Crystal & Symmetry & Case & Theory & Remark & Total magnetic moment per atom [μ_B/atom] \\
\hline
FeIr6Cu & P4/mmm & -1.2% uniaxial strain along [110] & HSE12s & - & 0.86 \\
MnRu2Co & I4/mmm & on the lattice of MnFe2Co & DFT (PBEsol) & doubtful & 0.14 \\
CoPd4 & I4/mmm & spins parallel & DFT-LDA & - & 0.59 \\
O & P42/mnm & at 4.5 GPa & ωB97X & - & 1.00 \\
AgNi3In & P-1 & - & DFT (PBEsol) & - & 0.08 \\
Mn3Co4Pt & P-4m2 & - & DFT (PBEsol) & doubtful & 0.27 \\
UFeS3 & Cmcm & - & DFT-LDA & - & 0.40 \\
Mn2HgC & R-3m & - & DFT-LDA & - & 1.07 \\
Cs2CrO3 & Cmce & - & PBE+U & - & 0.00 \\
AgNi2IO6 & R3 & - & r2SCAN meta-GGA & not the ground state & 0.40 \\
NbMoPt6 & P4/mmm & -1.5% biaxial strain in the (001) plane & LDA (VWN) & - & 0.11 \\
CoAg6Al & P4/mmm & - & TM & - & 0.00 \\